When InGaAs2 (P3m1) (3 + 3 superlattice) is calculated with GGA-PBEsol, the Hill-averaged shear modulus GH is 30.35 GPa, the Young's modulus (Voigt–Reuss–Hill average) is 77.93 GPa, the ν (Hill average) is 0.284, the empirically estimated Vickers hardness is 4.582 GPa, the polycrystalline longitudinal sound velocity is 4.296 km s⁻¹ and the transverse wave speed cT in a polycrystalline solid is 2.359 km s⁻¹.
We ran PET-OMat-S (machine-learned potential) on ScAlTe2 (P-3m1) (4 + 4 superlattice) and found that its Hill-averaged shear modulus GH is 27.55 GPa, its Young's modulus (Voigt–Reuss–Hill average) is 68.37 GPa, its ν (Hill average) is 0.241, its polycrystalline longitudinal sound velocity is 3.936 km s⁻¹, its transverse wave speed cT in a polycrystalline solid is 2.299 km s⁻¹ and its ΘD (elastic) is 256.1 K.